Computed values

[HISS] tetragonal As3CuNi4Y2 (space group P-4m2), neutral Ni vacancy (VNi) (site 1 of 3), calculated in a cell of 30 atoms: mean density of states in a window of roughly ±0.4 eV centred on EF = 0.300 states/eV per atom
[HSE06] tetragonal As4BeSn2Zn(100) slab (space group I-4), d_slab = 5.7 Å: ionisation energy = 4.9 eV
[r2SCAN] CdIn11Al4Sb16 (space group I-4): cell length a = 9.097 Å, cell parameter along the c axis = 25.93 Å
[optB86b-vdW] monoclinic N5Sc6 (space group C2/m), neutral N vacancy (VN) (site 3 of 3), calculated in a cell of 33 atoms: mean density of states in a window of roughly ±0.4 eV centred on EF = 0.298 states/eV per atom